First-principles data

Calculations on a CoAuIn₂Sb₂(112̄0) slab in R3̄m (8.9 Å thick layer) with r²SCAN yield a work function φ of 4.5 eV. With r²SCAN, we obtain for a CuCo₂Ti₂(100) slab in P4/mbm (10.0 Å thick layer) a work function φ of 3.9 eV. With SevenNet-l3i5 (machine-learned potential), we obtain for Ni₂Co₆Ti₃Sc in R3m a volume of 13 Å3/atom. With HSE06, we obtain for a Pd₅Se(100) slab in C2/m (15.4 Å thick layer) a work function φ of 5.2 eV. With r2SCAN+rVV10, we obtain for the (10-10) surface of RuIr in P-3m1 (4.7 Å film) a work function φ of 5.3 eV. Calculations on a neutral Si vacancy in SrCaSiO4 in P21/m (28-atom cell) with r²SCAN yield a mean outward relaxation of the nearest neighbours around the defect of -0.237 angstrom and a largest atomic shift in the host crystal of 1.331 angstrom. With r²SCAN, we obtain for a neutral vacancy on the Ge sublattice (VGe) (4-fold site) in SnGe₃Si₂N₈ in C2/m (28 atoms/cell) a mean outward relaxation of the nearest neighbours around the defect of 0.152 angstrom and a largest atomic shift in the host crystal of 0.234 angstrom. Calculations on the (001) surface of FeZn2 in Cmcm (8.4 Å film) with r2SCAN+rVV10 yield an electronic DOS in a window of about ±0.2 eV centered on the Fermi energy of 0.524 states/eV per atom, a spin polarization near EF of -44.74 % and a largest atomic spin magnetic moment of 3.020 μ_B. Calculations on a Tl substitutional on In (TlIn) in InLaPo₂ in Amm2 (sublattice concentration 1/6) with PBEsol yield an energy of substitution of 0.1 eV. With SG4, we obtain for an Au substitutional on Mg (AuMg) in CuYMg in Pbcm (sublattice concentration 1/8) an energy of substitution of -1.3 eV. Calculations on Sn₂Sc₆N in Fm3̄m with r²SCAN yield a ΔHf of -0.9 eV/atom. With MACE-MPA-0 (machine-learned potential), we obtain for Al₂IrLa in R3m a ΔHf of -0.7 eV/atom. Calculations on Sc₂TeSe in P6₃/mmc with SCAN+rVV10 (remark: doubtful: it includes the strain energy of another functional's geometry) yield a ΔHf of -1.6 eV/atom. Calculations on an Al₂Ga₄AsSb₅(100) slab in C2 (6.4 Å thick layer) with LDA (remark: doubtful: it includes the strain energy of another functional's geometry) yield a surface energy γ of 0.8 J/m^2. Calculations on Pb₄MgSe₅ in C2/m with HISS+SOC yield a computed VBM–CBM gap of 0.7 eV. Calculations on a BiMnCa₂O₆(010) slab in C2/m (8.3 Å thick layer) with r²SCAN (remark: not the ground state) yield a surface energy γ of 1.1 J/m^2. Calculations on a neutral vacancy on the Ba sublattice (VBa) (20-fold site) in Sn₂Pt₇Ba₃ in C2/m (36-atom host supercell, chemical potentials taken from the elemental phases) with HSE06 (remark: doubtful: it includes the strain energy of another functional's geometry) yield a ΔEf of 1.5 eV. Calculations on an AlMg₃Sr₄(110) slab in P4/mmm (14.3 Å thick layer) with r2SCAN+rVV10 yield a work function φ of 2.9 eV. Calculations on the (11-20) surface of MgCu2Se2 in R-3m (11.7 Å film) with r2SCAN+D3(BJ)-ATM yield a surface energy γ of 0.7 J/m^2. Calculations on a sheet of Bi₂Sb₄Se₃Te₆ in Cm (1L nanosheet) with HSE06+D3(BJ) yield a computed lowest direct bandgap of 1.302 eV and a directional harmonic mean hole mass ⟨1/mh*⟩⁻¹ of 0.271 m_0. Calculations on Ru2PtNiAl4 in P4/mmm with r²SCAN yield a ΔHf of -0.9 eV/atom. Calculations on a neutral He interstitial in NaO in P63/mmc (32-atom cell, O-rich) with r2SCAN+D3(BJ) yield a ΔEf of 0.7 eV. Calculations on a RhRu₅(100) slab in C2/m (12.3 Å thick layer) with HSE06 (remark: doubtful: it includes the strain energy of another functional's geometry) yield a surface energy γ of 3.5 J/m^2. Calculations on AgCuLi₃O₄ in Cm with MACE-MPA-0 (machine-learned potential) yield a ΔHf of -1.2 eV/atom.